Calculated properties

Within harmonic transition-state theory on RPBE//rev-vdW-DF2, the reaction Si2Cl6* → 2 SiCl3* on Si-terminated CoSi2(111) precovered with 3.4 acac per nm² (1.49 nm² cell, acac: acetylacetonate) (remark: the layer has a lower arrangement that the search missed; counts from the reactant's rearranged layer; the top may be too high, as its layer is in a higher form than the reactant's; the barrier may be too low, as DFT didn't follow the whole path; may be too fast, as any rise to the separated fragments isn't counted) is found to have a common logarithm of the reaction probability per surface collision from the gas phase at 300 °C, layer blocking not included of -20.3.
a Si vacancy with added 2 H near the interface of HfO2 on Si(001) (3.1 Å into the Si from interface 1, the upper (001) face of Si against HfO2) was studied in HISS (remark: one site in one model; shallow levels aren't counted; the passivant doesn't stay bonded at the defect; includes a wider rearrangement of the stack; its rebonding leaves an atom further out short of a bond; its depth differs with its charge), where its thermodynamically stable charge state with the Fermi level at the Si valence band maximum equals 4 e and its stable defect charge at the n-type limit of the Si gap (EF = E_CBM) equals -1 e.
Within r2SCAN, an O atom (bonded to 1 In, 1 Ga and 1 Zn; 3.05 Å from the defect) at interstitial H (charge -1; as H on metal; nearest metals In at 1.8 Å, In at 2.1 Å, Zn at 2.2 Å, Zn at 2.4 Å and Zn at 3.2 Å) in amorphous In-Ga-Zn oxide (In:Ga:Zn = 1:1:4) (remark: such values missed their lab check; a learned potential made the glass; usually not the lowest form at this charge) is found to have an oxygen-17 quadrupolar coupling C_Q of 5.10 MHz and an EFG tensor asymmetry of 0.47.
GaAlAs2 (P-4m2) containing 1.4×10²¹ Be atoms/cm³ in place of 12.5% of the Ga atoms (ordered alloy, neutral dopants in a periodic supercell, undoped r2SCAN lattice parameters, without SOC) was studied in r2SCAN (remark: the same calculation in HSE06 missed its lab check), where its calculated doping-induced change in the separation of the host-like conduction and valence band edges equals 0.077 eV.